Computed values

Crystal & Space group & Theory & Net moment [μB per atom] \\
\hline
In1 Se1 & I41/a, tetragonal & r²SCAN+rVV10 & 0.00 \\